DFT results

ordered TiTe1.5Se0.5(001) surface (Pm), terminated by 2 Te, with 2 Ti beneath
functional: r²SCAN+rVV10
workfunction: 5.0 eV

Pu(HF2)F3 (C2/c)
functional: r²SCAN+rVV10
computed VBM–CBM gap: 1.5 eV

sinoite (disilicon dinitride oxide), pair made of P incorporated on the Si sublattice and C incorporated on the N sublattice (PSi–CN)
functional: r²SCAN
metastable charge-state transition level (0/−) referenced to the VBM: 5.55 eV
metastable charge-state transition level (−/2−) referenced to the VBM: 4.34 eV

Mg2CdS3 (Fdd2), N on S's site, site 16b at 0.0 0.25 0.37
functional: r²SCAN with HSE06 band edges
charge-state transition level (3+/2+) referenced to the VBM: 0.07 eV
charge-state transition level (3+/2+) under the CBM: 3.50 eV
charge-state transition level (2+/+) referenced to the VBM: 0.56 eV
charge-state transition level (2+/+) under the CBM: 3.01 eV
charge-state transition level (+/0) referenced to the VBM: 0.72 eV
charge-state transition level (+/0) under the CBM: 2.86 eV

Y3MgRuIr2Zn2(010) surface (Amm2), Y-terminated, with Ir beneath
functional: r²SCAN
workfunction: 3.0 eV

LaRh3 (R-3m), (10-11) surface, ending in La over Rh and, on the other side, ending in Rh over La
functional: r²SCAN
mean E_surf: 1.67 J/m^2
average isotropic surface stress (positive = tensile): 2.5 N/m

LaCo6Si4 (P-6m2), (0001) surface, ending in Co3Si3 over LaCo3Si
functional: r²SCAN
workfunction: 4.7 eV

rutile stannic oxide, pair made of Sb incorporated on the Sn sublattice and N incorporated on the O sublattice (SbSn–NO)
functional: HSE
remark: N_O–Sb_Sn(+6) may not be converged; the host may rearrange around N_O–Sb_Sn(+6)
charge-state transition level (6+/+) referenced to the VBM: 0.53 eV
charge-state transition level (6+/+) under the CBM: 2.31 eV